Computed values

[r²SCAN] triclinic TiCs2P4O13 (P-1, no. 2): mean Cs Bader volume = 36.6 Å^3, mean Ti Bader volume = 6.8 Å^3, mean P Bader volume = 2.9 Å^3, mean O Bader volume = 16.8 Å^3
[r2SCAN+U] orthorhombic FeNa6F8 (Immm, no. 71): mean Na Bader volume = 8.0 Å^3, mean Fe Bader volume = 9.3 Å^3, mean F Bader volume = 16.7 Å^3
[r2SCAN+rVV10] K2Au2SnS4 (P-1): mean K Bader volume = 21.1 Å^3, mean Au Bader volume = 29.2 Å^3, mean Sn Bader volume = 17.4 Å^3, mean S Bader volume = 29.9 Å^3
[r²SCAN] monoclinic Ga3Y2Ge2 (C2/m, no. 12): mean Y Bader volume = 16.1 Å^3, mean Ga Bader volume = 20.1 Å^3, mean Ge Bader volume = 23.9 Å^3
[r2SCAN+rVV10] RbKGeSe2S (C2/m): mean Rb Bader volume = 29.5 Å^3, mean K Bader volume = 22.1 Å^3, mean Ge Bader volume = 14.8 Å^3, mean Se Bader volume = 43.1 Å^3, mean S Bader volume = 33.9 Å^3
[r²SCAN] tetragonal ZnMo4Nb5 (P4/mmm, no. 123): mean Nb Bader volume = 15.3 Å^3, mean Mo Bader volume = 18.4 Å^3, mean Zn Bader volume = 15.5 Å^3
[r²SCAN] orthorhombic Al5TaTi6 (Cmmm, no. 65): mean Ti Bader volume = 12.7 Å^3, mean Ta Bader volume = 22.5 Å^3, mean Al Bader volume = 19.4 Å^3
[r²SCAN] orthorhombic Pd10YSr (Pmmm, no. 47): mean Sr Bader volume = 17.8 Å^3, mean Y Bader volume = 15.7 Å^3, mean Pd Bader volume = 18.4 Å^3
[r²SCAN] tetragonal RuNi2V (I-4m2, no. 119): mean V Bader volume = 9.1 Å^3, mean Ni Bader volume = 11.4 Å^3, mean Ru Bader volume = 15.6 Å^3
[r2SCAN+rVV10] trigonal HfGaCsCl6 (P-31c, no. 163): mean Cs Bader volume = 39.5 Å^3, mean Ga Bader volume = 23.7 Å^3, mean Hf Bader volume = 11.5 Å^3, mean Cl Bader volume = 34.3 Å^3
[r²SCAN] TiTaNi14 (P4/mmm): mean Ti Bader volume = 8.8 Å^3, mean Ta Bader volume = 12.2 Å^3, mean Ni Bader volume = 11.3 Å^3
[r2SCAN+U] Co3TeO6 (C2/c): mean Co Bader volume = 9.9 Å^3, mean Te Bader volume = 8.6 Å^3, mean O Bader volume = 12.4 Å^3